Relaxed structures from a DFT study of Ru at the Σ9 (114)[1-10] symmetric tilt grain boundary in fcc Rh

They can include metastable forms and reference structures, such as a clean host or a free molecule. Learned potentials proposed many of the starting structures, and made any amorphous part.

A periodic cell (Rh215Ru), relaxed in r2SCAN with the first 32 atoms held:
216
Lattice="10.7498 0 0 5.3749 11.4019 0 0 0 24.5042" pbc="T T T"
Rh 3.359 2.843 0.064
Rh 6.047 2.843 0.064
Rh 8.734 2.843 0.064
Rh 11.422 2.843 0.064
Rh 6.047 10.683 0.658
Rh 8.734 10.683 0.658
Rh 11.422 10.683 0.658
Rh 14.109 10.683 0.658
Rh 3.359 6.33 1.08
Rh 6.047 6.33 1.08
Rh 8.734 6.33 1.08
Rh 11.422 6.33 1.08
Rh 2.016 1.375 1.727
Rh 4.703 1.375 1.727
Rh 7.39 1.375 1.727
Rh 10.078 1.375 1.727
Rh 3.359 7.076 22.777
Rh 6.047 7.076 22.777
Rh 8.734 7.076 22.777
Rh 11.422 7.076 22.777
Rh 2.016 0.629 23.424
Rh 4.703 0.629 23.424
Rh 7.39 0.629 23.424
Rh 10.078 0.629 23.424
Rh 4.703 4.982 23.847
Rh 7.39 4.982 23.847
Rh 10.078 4.982 23.847
Rh 12.766 4.982 23.847
Rh 4.703 8.544 24.44
Rh 7.39 8.544 24.44
Rh 10.078 8.544 24.44
Rh 12.766 8.544 24.44
Rh 2.014 4.121 2.226
Rh 4.702 4.12 2.225
Rh 7.389 4.12 2.225
Rh 10.077 4.121 2.225
Rh 6.046 8.624 2.243
Rh 8.733 8.624 2.24
Rh 11.421 8.623 2.24
Rh 14.108 8.624 2.24
Rh 6.047 11.062 3.2
Rh 8.735 11.061 3.199
Rh 11.422 11.06 3.199
Rh 14.109 11.061 3.199
Rh 4.703 6.619 3.374
Rh 7.391 6.619 3.374
Rh 10.078 6.62 3.374
Rh 12.765 6.62 3.374
Rh 3.359 2.264 3.845
Rh 6.047 2.264 3.846
Rh 8.734 2.264 3.845
Rh 11.421 2.265 3.844
Rh 4.703 9.163 4.443
Rh 7.39 9.163 4.443
Rh 10.078 9.164 4.446
Rh 12.765 9.163 4.446
Rh 3.359 4.722 4.651
Rh 6.046 4.722 4.652
Rh 8.733 4.722 4.651
Rh 11.421 4.723 4.651
Rh 2.016 0.376 5.33
Rh 4.703 0.375 5.331
Rh 7.391 0.375 5.331
Rh 10.078 0.376 5.331
Rh 6.047 7.221 5.627
Rh 8.734 7.223 5.628
Rh 11.422 7.221 5.63
Rh 14.109 7.223 5.628
Rh 2.015 2.848 6.127
Rh 4.703 2.846 6.13
Rh 7.39 2.846 6.13
Rh 10.078 2.848 6.127
Rh 6.047 9.876 6.628
Rh 8.733 9.874 6.626
Rh 11.422 9.876 6.631
Rh 14.11 9.874 6.626
Rh 4.703 5.317 6.926
Rh 7.39 5.317 6.926
Rh 10.078 5.32 6.924
Rh 12.765 5.32 6.924
Rh 0.672 0.974 7.606
Rh 3.361 0.972 7.605
Rh 6.047 0.974 7.6
Rh 8.734 0.972 7.605
Rh 4.703 7.934 7.809
Rh 7.391 7.934 7.809
Rh 10.08 7.936 7.814
Rh 12.763 7.936 7.814
Rh 3.358 3.433 8.407
Rh 6.047 3.423 8.417
Rh 8.735 3.433 8.407
Rh 11.422 3.424 8.409
Rh 7.391 10.478 8.881
Rh 10.087 10.489 8.898
Rh 12.756 10.489 8.898
Rh 15.451 10.478 8.881
Rh 11.421 6.029 9.05
Rh 3.359 6.037 9.053
Rh 6.046 6.035 9.054
Rh 8.734 6.037 9.053
Rh 2.018 1.575 10.031
Rh 10.078 1.575 10.032
Rh 6.048 8.475 10.011
Rh 8.734 8.472 10.011
Rh 11.422 8.497 10.023
Rh 14.111 8.472 10.011
Rh 4.71 1.552 10.069
Rh 7.386 1.552 10.068
Rh 4.702 4.319 10.525
Rh 7.392 4.319 10.525
Rh 10.079 4.324 10.527
Rh 12.764 4.324 10.527
Rh 6.046 10.761 11.178
Rh 8.742 10.765 11.174
Ru 11.421 10.759 11.187
Rh 14.1 10.764 11.174
Rh 3.359 6.417 11.59
Rh 6.046 6.416 11.592
Rh 8.733 6.417 11.59
Rh 11.421 6.417 11.589
Rh 3.357 2.863 12.195
Rh 6.046 2.869 12.197
Rh 8.735 2.863 12.195
Rh 11.421 2.86 12.192
Rh 4.703 8.553 12.318
Rh 7.389 8.553 12.318
Rh 10.079 8.558 12.315
Rh 12.763 8.558 12.315
Rh 2.015 0.721 12.903
Rh 4.7 0.721 12.895
Rh 7.392 0.72 12.894
Rh 10.077 0.721 12.903
Rh 4.703 5.08 13.336
Rh 7.39 5.08 13.336
Rh 10.077 5.079 13.334
Rh 12.765 5.079 13.334
Rh 6.046 10.032 13.974
Rh 8.733 10.03 13.975
Rh 11.421 10.049 13.956
Rh 14.108 10.03 13.975
Rh 2.016 2.782 14.493
Rh 4.704 2.784 14.495
Rh 7.389 2.784 14.495
Rh 10.078 2.782 14.493
Rh 6.047 7.286 14.479
Rh 8.735 7.283 14.478
Rh 11.422 7.291 14.474
Rh 14.11 7.283 14.478
Rh 2.016 0.344 15.446
Rh 4.702 0.346 15.445
Rh 7.391 0.346 15.445
Rh 10.078 0.344 15.446
Rh 3.36 4.785 15.627
Rh 6.047 4.792 15.63
Rh 8.734 4.785 15.627
Rh 11.422 4.786 15.626
Rh 4.703 9.139 16.093
Rh 7.392 9.139 16.093
Rh 10.081 9.139 16.088
Rh 12.764 9.139 16.088
Rh 3.359 2.239 16.696
Rh 6.047 2.24 16.696
Rh 8.734 2.239 16.696
Rh 11.421 2.239 16.696
Rh 4.702 6.681 16.906
Rh 7.39 6.681 16.906
Rh 10.077 6.682 16.902
Rh 12.764 6.682 16.902
Rh 6.046 11.027 17.577
Rh 8.734 11.025 17.576
Rh 11.421 11.025 17.577
Rh 14.107 11.025 17.576
Rh 2.015 4.181 17.878
Rh 4.703 4.181 17.879
Rh 7.391 4.181 17.879
Rh 10.078 4.181 17.878
Rh 6.047 8.555 18.377
Rh 8.734 8.554 18.377
Rh 11.421 8.555 18.376
Rh 14.109 8.554 18.377
Rh 2.015 1.524 18.879
Rh 4.702 1.524 18.878
Rh 7.39 1.524 18.878
Rh 10.077 1.524 18.879
Rh 3.359 6.082 19.178
Rh 6.047 6.082 19.178
Rh 8.735 6.082 19.178
Rh 11.422 6.083 19.177
Rh 7.391 10.428 19.852
Rh 10.078 10.428 19.852
Rh 12.766 10.428 19.852
Rh 15.453 10.428 19.852
Rh 3.359 3.465 20.06
Rh 6.046 3.465 20.061
Rh 8.734 3.465 20.06
Rh 11.421 3.465 20.06
Rh 4.701 7.97 20.659
Rh 7.39 7.97 20.659
Rh 10.077 7.97 20.66
Rh 12.764 7.97 20.659
Rh 0.671 0.92 21.131
Rh 3.359 0.921 21.131
Rh 6.046 0.921 21.131
Rh 8.734 0.92 21.131
Rh 4.702 5.362 21.307
Rh 7.39 5.362 21.307
Rh 10.078 5.362 21.307
Rh 12.764 5.362 21.307
Rh 2.015 2.924 22.264
Rh 4.702 2.924 22.265
Rh 7.39 2.924 22.265
Rh 10.077 2.924 22.264
Rh 6.046 9.822 22.281
Rh 8.733 9.823 22.279
Rh 11.42 9.823 22.28
Rh 14.107 9.823 22.28

A periodic cell (Rh215Ru), relaxed in r2SCAN with the first 32 atoms held:
216
Lattice="10.7498 0 0 5.3749 11.4019 0 0 0 24.5042" pbc="T T T"
Rh 3.359 2.843 0.064
Rh 6.047 2.843 0.064
Rh 8.734 2.843 0.064
Rh 11.422 2.843 0.064
Rh 6.047 10.683 0.658
Rh 8.734 10.683 0.658
Rh 11.422 10.683 0.658
Rh 14.109 10.683 0.658
Rh 3.359 6.33 1.08
Rh 6.047 6.33 1.08
Rh 8.734 6.33 1.08
Rh 11.422 6.33 1.08
Rh 2.016 1.375 1.727
Rh 4.703 1.375 1.727
Rh 7.39 1.375 1.727
Rh 10.078 1.375 1.727
Rh 3.359 7.076 22.777
Rh 6.047 7.076 22.777
Rh 8.734 7.076 22.777
Rh 11.422 7.076 22.777
Rh 2.016 0.629 23.424
Rh 4.703 0.629 23.424
Rh 7.39 0.629 23.424
Rh 10.078 0.629 23.424
Rh 4.703 4.982 23.847
Rh 7.39 4.982 23.847
Rh 10.078 4.982 23.847
Rh 12.766 4.982 23.847
Rh 4.703 8.544 24.44
Rh 7.39 8.544 24.44
Rh 10.078 8.544 24.44
Rh 12.766 8.544 24.44
Rh 2.014 4.121 2.226
Rh 4.701 4.122 2.229
Rh 7.39 4.122 2.23
Rh 10.077 4.121 2.226
Rh 6.046 8.624 2.239
Rh 8.733 8.624 2.24
Rh 11.421 8.624 2.24
Rh 14.108 8.624 2.24
Rh 6.047 11.062 3.198
Rh 8.734 11.062 3.198
Rh 11.422 11.062 3.198
Rh 14.109 11.062 3.198
Rh 4.703 6.623 3.374
Rh 7.39 6.623 3.374
Rh 10.078 6.622 3.374
Rh 12.765 6.622 3.375
Rh 3.359 2.267 3.845
Rh 6.047 2.267 3.846
Rh 8.735 2.267 3.845
Rh 11.421 2.268 3.846
Rh 4.703 9.166 4.443
Rh 7.39 9.166 4.443
Rh 10.078 9.165 4.443
Rh 12.765 9.165 4.443
Rh 3.359 4.726 4.651
Rh 6.046 4.727 4.653
Rh 8.733 4.726 4.652
Rh 11.421 4.726 4.655
Rh 2.015 0.38 5.328
Rh 4.703 0.38 5.328
Rh 7.391 0.38 5.328
Rh 10.078 0.38 5.328
Rh 6.047 7.226 5.628
Rh 8.735 7.225 5.628
Rh 11.422 7.224 5.629
Rh 14.108 7.225 5.628
Rh 2.016 2.852 6.131
Rh 4.703 2.853 6.128
Rh 7.39 2.853 6.128
Rh 10.078 2.852 6.131
Rh 6.047 9.878 6.626
Rh 8.735 9.879 6.626
Rh 11.422 9.88 6.626
Rh 14.109 9.879 6.626
Rh 4.702 5.324 6.928
Rh 7.391 5.324 6.928
Rh 10.079 5.322 6.93
Rh 12.763 5.322 6.93
Rh 0.672 0.978 7.602
Rh 3.359 0.98 7.6
Rh 6.047 0.979 7.599
Rh 8.736 0.98 7.6
Rh 4.702 7.939 7.811
Rh 7.392 7.938 7.811
Rh 10.079 7.939 7.81
Rh 12.764 7.939 7.811
Rh 3.358 3.44 8.412
Rh 6.047 3.437 8.413
Rh 8.736 3.44 8.412
Rh 11.422 3.439 8.418
Rh 7.391 10.483 8.877
Rh 10.078 10.486 8.877
Rh 12.765 10.486 8.877
Rh 15.452 10.483 8.877
Rh 3.359 6.043 9.056
Rh 6.047 6.043 9.059
Rh 8.734 6.043 9.056
Rh 11.421 6.055 9.079
Rh 2.015 1.583 10.021
Rh 4.704 1.581 10.023
Rh 7.392 1.581 10.023
Rh 10.08 1.584 10.021
Rh 6.048 8.482 10.014
Rh 8.736 8.485 10.011
Rh 11.422 8.465 10.027
Rh 14.109 8.485 10.011
Rh 4.704 4.33 10.534
Rh 7.39 4.33 10.534
Rh 10.079 4.338 10.549
Rh 12.765 4.338 10.549
Rh 6.047 10.778 11.171
Rh 8.735 10.78 11.167
Rh 11.422 10.779 11.167
Rh 14.108 10.78 11.167
Rh 3.349 6.428 11.594
Rh 6.047 6.423 11.597
Rh 8.745 6.428 11.594
Ru 11.422 6.413 11.601
Rh 3.362 2.845 12.185
Rh 8.731 2.845 12.185
Rh 11.421 2.835 12.182
Rh 6.046 2.85 12.188
Rh 4.701 8.559 12.314
Rh 7.391 8.559 12.314
Rh 10.085 8.552 12.314
Rh 12.757 8.552 12.314
Rh 2.017 0.709 12.915
Rh 4.703 0.711 12.915
Rh 7.389 0.711 12.915
Rh 10.075 0.71 12.915
Rh 4.7 5.07 13.327
Rh 7.394 5.07 13.327
Rh 10.083 5.072 13.311
Rh 12.76 5.071 13.311
Rh 6.046 10.021 13.98
Rh 8.734 10.021 13.983
Rh 11.421 10.024 13.981
Rh 14.108 10.021 13.983
Rh 2.012 2.778 14.486
Rh 4.702 2.776 14.491
Rh 7.392 2.776 14.491
Rh 10.081 2.778 14.486
Rh 6.048 7.275 14.468
Rh 8.733 7.279 14.482
Rh 11.422 7.272 14.463
Rh 14.112 7.279 14.482
Rh 2.016 0.335 15.452
Rh 4.703 0.337 15.451
Rh 7.391 0.337 15.451
Rh 10.078 0.335 15.452
Rh 3.359 4.779 15.625
Rh 6.047 4.78 15.621
Rh 8.735 4.779 15.625
Rh 11.422 4.778 15.623
Rh 4.704 9.132 16.098
Rh 7.392 9.132 16.098
Rh 10.079 9.132 16.096
Rh 12.765 9.131 16.096
Rh 3.358 2.236 16.693
Rh 6.047 2.235 16.695
Rh 8.735 2.236 16.693
Rh 11.422 2.234 16.692
Rh 4.703 6.675 16.902
Rh 7.389 6.675 16.901
Rh 10.077 6.674 16.901
Rh 12.765 6.674 16.901
Rh 6.046 11.021 17.581
Rh 8.734 11.021 17.581
Rh 11.421 11.021 17.581
Rh 14.108 11.021 17.581
Rh 2.015 4.176 17.875
Rh 4.704 4.176 17.876
Rh 7.39 4.176 17.876
Rh 10.079 4.176 17.875
Rh 6.047 8.55 18.379
Rh 8.734 8.549 18.38
Rh 11.421 8.549 18.378
Rh 14.109 8.549 18.38
Rh 2.015 1.522 18.877
Rh 4.702 1.521 18.878
Rh 7.39 1.521 18.878
Rh 10.077 1.522 18.878
Rh 3.359 6.077 19.176
Rh 6.047 6.078 19.176
Rh 8.735 6.077 19.176
Rh 11.422 6.077 19.176
Rh 7.391 10.425 19.855
Rh 10.079 10.424 19.854
Rh 12.766 10.424 19.854
Rh 15.453 10.425 19.855
Rh 3.359 3.463 20.06
Rh 6.046 3.464 20.057
Rh 8.734 3.463 20.06
Rh 11.421 3.463 20.06
Rh 4.702 7.967 20.66
Rh 7.389 7.967 20.66
Rh 10.077 7.967 20.66
Rh 12.764 7.967 20.66
Rh 0.671 0.92 21.131
Rh 3.359 0.919 21.131
Rh 6.046 0.92 21.13
Rh 8.734 0.919 21.131
Rh 4.702 5.361 21.307
Rh 7.39 5.36 21.307
Rh 10.077 5.36 21.307
Rh 12.765 5.36 21.307
Rh 2.015 2.923 22.264
Rh 4.703 2.923 22.264
Rh 7.389 2.923 22.264
Rh 10.077 2.923 22.264
Rh 6.046 9.822 22.281
Rh 8.733 9.822 22.281
Rh 11.421 9.822 22.281
Rh 14.108 9.822 22.281

A periodic cell (Rh215Ru), relaxed in r2SCAN with the first 32 atoms held:
216
Lattice="10.7498 0 0 5.3749 11.4019 0 0 0 24.5042" pbc="T T T"
Rh 3.359 2.843 0.064
Rh 6.047 2.843 0.064
Rh 8.734 2.843 0.064
Rh 11.422 2.843 0.064
Rh 6.047 10.683 0.658
Rh 8.734 10.683 0.658
Rh 11.422 10.683 0.658
Rh 14.109 10.683 0.658
Rh 3.359 6.33 1.08
Rh 6.047 6.33 1.08
Rh 8.734 6.33 1.08
Rh 11.422 6.33 1.08
Rh 2.016 1.375 1.727
Rh 4.703 1.375 1.727
Rh 7.39 1.375 1.727
Rh 10.078 1.375 1.727
Rh 3.359 7.076 22.777
Rh 6.047 7.076 22.777
Rh 8.734 7.076 22.777
Rh 11.422 7.076 22.777
Rh 2.016 0.629 23.424
Rh 4.703 0.629 23.424
Rh 7.39 0.629 23.424
Rh 10.078 0.629 23.424
Rh 4.703 4.982 23.847
Rh 7.39 4.982 23.847
Rh 10.078 4.982 23.847
Rh 12.766 4.982 23.847
Rh 4.703 8.544 24.44
Rh 7.39 8.544 24.44
Rh 10.078 8.544 24.44
Rh 12.766 8.544 24.44
Rh 2.014 4.122 2.224
Rh 4.702 4.122 2.225
Rh 7.389 4.122 2.227
Rh 10.077 4.122 2.225
Rh 6.047 8.625 2.239
Rh 8.733 8.625 2.239
Rh 11.421 8.624 2.241
Rh 14.108 8.624 2.241
Rh 6.047 11.062 3.199
Rh 8.735 11.062 3.199
Rh 11.422 11.062 3.199
Rh 14.109 11.062 3.199
Rh 4.702 6.622 3.374
Rh 7.391 6.622 3.374
Rh 10.079 6.622 3.374
Rh 12.765 6.62 3.376
Rh 3.359 2.266 3.844
Rh 6.046 2.267 3.846
Rh 8.734 2.267 3.846
Rh 11.422 2.266 3.844
Rh 4.705 9.164 4.441
Rh 7.39 9.166 4.445
Rh 10.075 9.164 4.441
Rh 12.765 9.167 4.446
Rh 3.358 4.726 4.651
Rh 6.047 4.726 4.652
Rh 8.733 4.726 4.652
Rh 11.421 4.726 4.651
Rh 2.016 0.379 5.331
Rh 4.706 0.379 5.332
Rh 7.391 0.381 5.325
Rh 10.076 0.379 5.332
Rh 6.046 7.225 5.627
Rh 8.735 7.225 5.627
Rh 11.423 7.227 5.63
Rh 14.107 7.227 5.63
Rh 2.015 2.847 6.126
Rh 7.39 2.848 6.13
Rh 4.7 2.856 6.121
Rh 10.08 2.856 6.121
Rh 6.045 9.88 6.628
Rh 8.736 9.88 6.628
Rh 11.43 9.884 6.637
Rh 14.101 9.884 6.637
Rh 4.703 5.323 6.925
Rh 7.39 5.322 6.926
Rh 10.078 5.323 6.925
Rh 12.765 5.317 6.924
Rh 0.669 0.975 7.603
Rh 3.364 0.975 7.603
Rh 6.058 0.965 7.616
Rh 8.724 0.965 7.615
Rh 4.705 7.936 7.807
Rh 7.391 7.94 7.81
Rh 10.076 7.936 7.807
Rh 12.766 7.946 7.815
Rh 3.36 3.434 8.409
Rh 6.045 3.435 8.408
Rh 8.736 3.434 8.408
Rh 11.421 3.434 8.408
Rh 7.39 10.482 8.88
Rh 10.094 10.482 8.88
Ru 12.765 10.478 8.891
Rh 15.436 10.481 8.88
Rh 3.359 6.041 9.053
Rh 6.046 6.042 9.056
Rh 8.734 6.042 9.056
Rh 11.422 6.041 9.054
Rh 7.392 1.546 10
Rh 2.017 1.573 10.02
Rh 4.701 1.588 10.032
Rh 10.082 1.588 10.031
Rh 6.047 8.481 10.011
Rh 8.736 8.481 10.011
Rh 11.422 8.483 10.007
Rh 14.111 8.483 10.006
Rh 4.705 4.327 10.529
Rh 7.391 4.33 10.529
Rh 10.077 4.327 10.528
Rh 12.766 4.326 10.527
Rh 6.046 10.775 11.17
Rh 8.735 10.775 11.17
Rh 11.428 10.769 11.168
Rh 14.103 10.769 11.168
Rh 3.358 6.416 11.594
Rh 6.045 6.421 11.596
Rh 8.735 6.421 11.596
Rh 11.423 6.416 11.595
Rh 3.359 2.856 12.188
Rh 6.049 2.852 12.184
Rh 8.731 2.852 12.184
Rh 11.421 2.856 12.188
Rh 4.699 8.558 12.311
Rh 7.39 8.559 12.313
Rh 10.08 8.558 12.311
Rh 12.765 8.553 12.318
Rh 2.015 0.718 12.91
Rh 4.702 0.719 12.909
Rh 7.39 0.715 12.914
Rh 10.077 0.719 12.909
Rh 4.703 5.073 13.332
Rh 7.391 5.07 13.33
Rh 10.078 5.073 13.332
Rh 12.765 5.072 13.339
Rh 6.046 10.027 13.976
Rh 8.734 10.027 13.976
Rh 11.42 10.025 13.977
Rh 14.109 10.025 13.977
Rh 2.016 2.777 14.491
Rh 4.704 2.779 14.492
Rh 7.391 2.777 14.49
Rh 10.077 2.779 14.492
Rh 6.048 7.281 14.474
Rh 8.734 7.281 14.474
Rh 11.422 7.28 14.476
Rh 14.11 7.28 14.476
Rh 2.016 0.338 15.448
Rh 4.703 0.339 15.448
Rh 10.078 0.339 15.448
Rh 7.391 0.338 15.45
Rh 3.36 4.78 15.626
Rh 6.047 4.781 15.625
Rh 8.734 4.781 15.625
Rh 11.422 4.78 15.626
Rh 4.704 9.135 16.095
Rh 7.391 9.134 16.094
Rh 10.078 9.135 16.095
Rh 12.766 9.133 16.096
Rh 3.36 2.236 16.695
Rh 6.047 2.236 16.695
Rh 8.734 2.236 16.695
Rh 11.421 2.236 16.695
Rh 4.702 6.677 16.902
Rh 7.389 6.676 16.902
Rh 10.077 6.677 16.902
Rh 12.764 6.676 16.904
Rh 6.046 11.023 17.579
Rh 8.734 11.023 17.578
Rh 11.421 11.023 17.579
Rh 14.109 11.023 17.579
Rh 2.016 4.177 17.878
Rh 4.704 4.177 17.877
Rh 7.391 4.177 17.878
Rh 10.078 4.177 17.877
Rh 6.047 8.551 18.378
Rh 8.734 8.551 18.378
Rh 11.421 8.551 18.378
Rh 14.109 8.551 18.378
Rh 2.015 1.523 18.878
Rh 4.702 1.523 18.878
Rh 7.39 1.522 18.878
Rh 10.077 1.523 18.878
Rh 3.36 6.079 19.177
Rh 6.047 6.079 19.177
Rh 8.734 6.079 19.177
Rh 11.422 6.079 19.177
Rh 7.391 10.426 19.853
Rh 10.078 10.425 19.853
Rh 12.766 10.426 19.853
Rh 15.453 10.425 19.853
Rh 3.359 3.464 20.06
Rh 6.047 3.464 20.061
Rh 8.734 3.464 20.061
Rh 11.421 3.464 20.06
Rh 4.702 7.967 20.66
Rh 7.389 7.968 20.66
Rh 10.077 7.967 20.66
Rh 12.764 7.968 20.66
Rh 0.671 0.919 21.131
Rh 3.359 0.92 21.13
Rh 6.046 0.919 21.131
Rh 8.734 0.919 21.131
Rh 4.703 5.361 21.307
Rh 7.39 5.361 21.307
Rh 10.077 5.361 21.307
Rh 12.765 5.361 21.307
Rh 2.015 2.923 22.265
Rh 4.702 2.923 22.265
Rh 7.39 2.923 22.265
Rh 10.077 2.923 22.265
Rh 6.045 9.822 22.281
Rh 8.733 9.823 22.281
Rh 11.42 9.822 22.281
Rh 14.108 9.822 22.281

A periodic cell (Rh215Ru), relaxed in r2SCAN with the first 32 atoms held:
216
Lattice="10.7498 0 0 5.3749 11.4019 0 0 0 24.5042" pbc="T T T"
Rh 3.359 2.843 0.064
Rh 6.047 2.843 0.064
Rh 8.734 2.843 0.064
Rh 11.422 2.843 0.064
Rh 6.047 10.683 0.658
Rh 8.734 10.683 0.658
Rh 11.422 10.683 0.658
Rh 14.109 10.683 0.658
Rh 3.359 6.33 1.08
Rh 6.047 6.33 1.08
Rh 8.734 6.33 1.08
Rh 11.422 6.33 1.08
Rh 2.016 1.375 1.727
Rh 4.703 1.375 1.727
Rh 7.39 1.375 1.727
Rh 10.078 1.375 1.727
Rh 3.359 7.076 22.777
Rh 6.047 7.076 22.777
Rh 8.734 7.076 22.777
Rh 11.422 7.076 22.777
Rh 2.016 0.629 23.424
Rh 4.703 0.629 23.424
Rh 7.39 0.629 23.424
Rh 10.078 0.629 23.424
Rh 4.703 4.982 23.847
Rh 7.39 4.982 23.847
Rh 10.078 4.982 23.847
Rh 12.766 4.982 23.847
Rh 4.703 8.544 24.44
Rh 7.39 8.544 24.44
Rh 10.078 8.544 24.44
Rh 12.766 8.544 24.44
Rh 2.015 4.121 2.225
Rh 4.702 4.122 2.226
Rh 7.389 4.122 2.225
Rh 10.077 4.121 2.225
Rh 6.046 8.624 2.241
Rh 8.733 8.624 2.24
Rh 11.421 8.625 2.24
Rh 14.108 8.624 2.241
Rh 6.047 11.062 3.199
Rh 8.734 11.062 3.199
Rh 11.422 11.063 3.2
Rh 14.11 11.062 3.199
Rh 4.703 6.621 3.374
Rh 7.391 6.621 3.374
Rh 10.078 6.621 3.374
Rh 12.766 6.621 3.374
Rh 3.36 2.267 3.844
Rh 6.047 2.268 3.844
Rh 8.734 2.268 3.844
Rh 11.422 2.266 3.845
Rh 4.703 9.166 4.445
Rh 7.39 9.165 4.445
Rh 10.077 9.165 4.444
Rh 12.765 9.165 4.444
Rh 3.359 4.725 4.653
Rh 6.046 4.725 4.652
Rh 8.734 4.725 4.653
Rh 11.421 4.725 4.653
Rh 2.015 0.378 5.33
Rh 4.704 0.379 5.328
Rh 7.39 0.379 5.328
Rh 10.079 0.378 5.33
Rh 6.047 7.222 5.627
Rh 8.735 7.224 5.628
Rh 11.422 7.224 5.627
Rh 14.109 7.224 5.628
Rh 2.016 2.849 6.129
Rh 10.078 2.849 6.129
Rh 4.704 2.85 6.129
Rh 7.391 2.85 6.129
Rh 6.047 9.877 6.631
Rh 8.734 9.879 6.628
Rh 11.422 9.879 6.628
Rh 14.11 9.879 6.628
Rh 4.704 5.321 6.928
Rh 7.39 5.321 6.928
Rh 10.077 5.322 6.928
Rh 12.766 5.321 6.928
Rh 0.673 0.978 7.607
Rh 3.36 0.977 7.598
Rh 6.048 0.976 7.601
Rh 8.735 0.977 7.598
Rh 4.705 7.937 7.81
Rh 7.39 7.937 7.81
Rh 10.079 7.938 7.81
Rh 12.766 7.938 7.81
Rh 3.36 3.434 8.413
Rh 6.047 3.431 8.416
Rh 8.735 3.434 8.413
Rh 11.422 3.436 8.405
Rh 7.391 10.487 8.883
Rh 10.077 10.484 8.88
Rh 12.767 10.484 8.88
Rh 15.453 10.487 8.883
Rh 3.361 6.044 9.054
Rh 6.047 6.036 9.057
Rh 8.733 6.044 9.054
Rh 11.422 6.041 9.056
Rh 4.704 1.579 10.03
Rh 7.393 1.579 10.03
Rh 6.048 8.473 10.012
Rh 8.736 8.479 10.013
Rh 11.423 8.483 10.012
Rh 14.11 8.479 10.013
Rh 2.013 1.585 10.068
Rh 10.084 1.586 10.067
Rh 4.699 4.323 10.534
Rh 7.396 4.323 10.534
Rh 10.091 4.317 10.534
Rh 12.753 4.317 10.534
Rh 6.047 10.757 11.175
Rh 8.737 10.769 11.179
Rh 11.422 10.779 11.173
Rh 14.107 10.769 11.179
Rh 3.358 6.42 11.594
Rh 6.047 6.416 11.595
Rh 8.736 6.42 11.594
Rh 11.422 6.427 11.592
Rh 3.338 2.856 12.192
Rh 6.047 2.856 12.192
Rh 8.755 2.856 12.192
Ru 11.421 2.861 12.199
Rh 4.702 8.554 12.319
Rh 7.39 8.554 12.318
Rh 10.077 8.557 12.317
Rh 12.766 8.557 12.317
Rh 2.004 0.724 12.901
Rh 4.699 0.721 12.91
Rh 7.394 0.721 12.911
Rh 10.089 0.724 12.901
Rh 4.702 5.069 13.33
Rh 7.392 5.069 13.33
Rh 10.084 5.051 13.314
Rh 12.76 5.051 13.314
Rh 6.047 10.026 13.976
Rh 8.739 10.02 13.982
Rh 11.421 10.027 13.978
Rh 14.104 10.02 13.982
Rh 2.007 2.776 14.488
Rh 4.701 2.777 14.492
Rh 7.393 2.777 14.492
Rh 10.088 2.776 14.488
Rh 6.048 7.278 14.472
Rh 8.733 7.285 14.482
Rh 11.423 7.274 14.464
Rh 14.113 7.285 14.483
Rh 2.017 0.339 15.446
Rh 4.703 0.34 15.447
Rh 7.391 0.34 15.447
Rh 10.078 0.339 15.446
Rh 3.357 4.779 15.62
Rh 6.047 4.78 15.621
Rh 8.738 4.779 15.62
Rh 11.422 4.785 15.623
Rh 4.705 9.136 16.097
Rh 7.391 9.136 16.097
Rh 10.08 9.133 16.097
Rh 12.765 9.133 16.097
Rh 3.362 2.232 16.701
Rh 6.047 2.236 16.696
Rh 8.732 2.232 16.701
Rh 11.422 2.235 16.695
Rh 4.702 6.676 16.9
Rh 7.39 6.676 16.9
Rh 10.077 6.676 16.901
Rh 12.765 6.676 16.901
Rh 6.046 11.022 17.577
Rh 8.733 11.022 17.578
Rh 11.421 11.023 17.578
Rh 14.109 11.022 17.578
Rh 2.016 4.177 17.874
Rh 4.703 4.178 17.874
Rh 7.392 4.178 17.874
Rh 10.078 4.177 17.874
Rh 6.047 8.55 18.378
Rh 8.734 8.55 18.378
Rh 11.422 8.55 18.376
Rh 14.109 8.55 18.378
Rh 2.015 1.521 18.879
Rh 4.703 1.521 18.881
Rh 7.39 1.521 18.881
Rh 10.078 1.521 18.879
Rh 3.36 6.078 19.176
Rh 6.047 6.079 19.175
Rh 8.734 6.078 19.176
Rh 11.422 6.078 19.176
Rh 7.391 10.425 19.853
Rh 10.079 10.424 19.854
Rh 12.766 10.424 19.854
Rh 15.454 10.425 19.853
Rh 3.359 3.464 20.059
Rh 6.047 3.465 20.058
Rh 8.734 3.464 20.059
Rh 11.421 3.464 20.059
Rh 4.702 7.967 20.66
Rh 7.389 7.967 20.66
Rh 10.077 7.967 20.659
Rh 12.764 7.967 20.659
Rh 0.671 0.919 21.131
Rh 3.359 0.918 21.132
Rh 6.046 0.92 21.128
Rh 8.734 0.918 21.132
Rh 4.703 5.361 21.307
Rh 7.39 5.361 21.307
Rh 10.078 5.36 21.307
Rh 12.765 5.36 21.307
Rh 2.015 2.923 22.264
Rh 4.703 2.923 22.264
Rh 7.39 2.923 22.264
Rh 10.077 2.923 22.264
Rh 6.046 9.823 22.28
Rh 8.733 9.821 22.282
Rh 11.421 9.822 22.28
Rh 14.108 9.821 22.281
